Simulation summary

When the reaction HBr(g) → HBr(surface, split or whole) on initially bare bixbyite Y2O3(111), after adsorbing 0.5 HBr per nm² (1.94 nm² cell) is calculated with HSE06//r2SCAN+rVV10 (remark: not checked against measurements), the coverage-averaged reaction energy, 0 → this coverage is -3.36 eV.
When the reaction H2O(g) → O(surface) + H2(g) on diamond(111), with one H on each top C atom, after adsorbing 2.3 O per nm² (0.88 nm² slab cell) is calculated with RPBE//r2SCAN+rVV10 (remark: r2SCAN+rVV10 missed its lab check on metals), the coverage-averaged reaction energy, 0 → this coverage is 1.12 eV.
When the reaction S(g) → S(surface) on initially bare 4H-SiC(11-20) after adsorption of 3.7 S per nm² (1.07 nm² slab cell) is calculated with RPBE//r2SCAN+rVV10 (remark: r2SCAN+rVV10 missed its lab check on metals), the coverage-averaged reaction energy, 0 → this coverage is -4.30 eV.
We ran r2SCAN+rVV10 on the reaction NH3(g) → N(surface) + 3/2 H2(g) on rearranged form of bare C54-TiSi<sub>2</sub>(001), after adsorbing 11.5 N per nm² (1.57 nm² slab cell) (remark: not checked against measurements; a rebuilt layer, which a real surface needn't reach) and found that its coverage-averaged reaction energy, 0 → this coverage is -0.71 eV.
We ran r2SCAN+rVV10 on the reaction N(surface) + H2O(g) + 1/2 H2(g) → O(surface) + NH3(g) on initially bare NbN(100), after replacing 7.7 N per nm² by O (0.78 nm² cell) (remark: not checked against measurements; a rebuilt layer, which a real surface needn't reach) and found that its coverage-averaged reaction energy, 0 → this coverage is -0.47 eV and its incremental reaction energy, averaged from 5.2 per nm² up to this coverage is -0.44 eV.
When the reaction NH3(g) → N(surface) + 3/2 H2(g) on initially clean Al(100) after adsorption of 18.9 N atoms per nm² (1.27 nm² slab cell) is calculated with r2SCAN+rVV10 (remark: this method missed its lab check; a rebuilt layer, which a real surface needn't reach), the coverage-averaged reaction energy, 0 → this coverage is -1.45 eV.
We ran r2SCAN+rVV10 on the reaction F(g) → F(surface) on Si(111), each top Si atom capped by one F, after adsorption of 3.5 F nm⁻² (1.15 nm² slab cell) (remark: this method missed its lab check on metals; a rebuilt layer, which a real surface needn't reach) and found that its coverage-averaged reaction energy, 0 → this coverage is -4.69 eV.
We ran HSE06//r2SCAN+rVV10 on the reaction O(surface) + F2(g) → 2 F(surface) + 1/2 O2(g) on rearranged form of fluorinated α-Al2O3(1-102), with terminal F and bridging F, after replacing 4.9 O per nm² by 2 F each (1.22 nm² slab cell) (remark: not checked against measurements; a rebuilt layer, which a real surface needn't reach) and found that its coverage-averaged reaction energy, 0 → this coverage is -4.63 eV.
When the reaction S(g) → S(surface) on initially clean Ag(111) after adsorption of 6.9 S atoms per nm² (0.86 nm² slab cell) is calculated with r2SCAN+rVV10 (remark: this method missed its lab check; a rebuilt layer, which a real surface needn't reach), the coverage-averaged reaction energy, 0 → this coverage is -3.77 eV.
When the reaction O(g) → O(surface) on initially bare ZrN(100), after adsorbing 7.2 O per nm² (0.84 nm² cell) is calculated with rev-vdW-DF2//r2SCAN+rVV10 (remark: not checked against measurements; a rebuilt layer, which a real surface needn't reach; the slab may be too thin), the coverage-averaged reaction energy, 0 → this coverage is -7.07 eV.
When the reaction 1/2 H2(g) → H(surface) on Si<sub>0.5</sub>Ge<sub>0.5</sub>(100) p(2×2) buckled-dimer surface with 1.6 H atoms nm⁻² adsorbed on the initially clean surface (1.23 nm² slab cell) is calculated with HSE06//r2SCAN+rVV10 (remark: r2SCAN+rVV10 missed its lab check on metals; one random arrangement of the alloy), the coverage-averaged reaction energy, 0 → this coverage is -0.79 eV.
When the reaction HF(g) → HF(surface, split or whole) on rearranged form of bare monoclinic ZrO2(001), after adsorbing 16.8 HF per nm² (1.07 nm² cell) is calculated with RPBE//r2SCAN+rVV10 (remark: not checked against measurements; a rebuilt layer, which a real surface needn't reach), the coverage-averaged reaction energy, 0 → this coverage is -0.95 eV and the incremental reaction energy, averaged from 11.2 per nm² up to this coverage is -0.87 eV.
When the reaction O(surface) + 2 HF(g) → 2 F(surface) + H2O(g) on α-quartz SiO<sub>2</sub>(0001) carrying 9.7 F/nm², where 2.1 O/nm² were each replaced by 2 F (1.44 nm² slab cell) is calculated with RPBE//r2SCAN+rVV10 (remark: not checked against measurements), the coverage-averaged reaction energy, 0 → this coverage is -0.65 eV and the incremental reaction energy, averaged from 1.4 per nm² up to this coverage is -0.70 eV.
We ran r2SCAN+rVV10 on the reaction H2S(g) → S(surface) + H2(g) on initially clean Rh(111) after adsorption of 16.1 S atoms per nm² (0.75 nm² slab cell) (remark: this method missed its lab check; a rebuilt layer, which a real surface needn't reach; r2SCAN+rVV10's magnetism here may be an artefact) and found that its coverage-averaged reaction energy, 0 → this coverage is -1.29 eV.
We ran r2SCAN+rVV10 on the reaction H(g) → H(surface) on initially clean Mo(100) after adsorption of 1.3 H atoms per nm² (0.79 nm² slab cell) (remark: this method missed its lab check; r2SCAN+rVV10's magnetism here may be an artefact) and found that its coverage-averaged reaction energy, 0 → this coverage is -3.17 eV.
We ran r2SCAN+rVV10 on the reaction H(g) → H(surface) on initially bare Co(0001), after adsorbing 9.5 H per nm² (0.63 nm² cell) (remark: this method missed its lab check) and found that its coverage-averaged reaction energy, 0 → this coverage is -2.95 eV.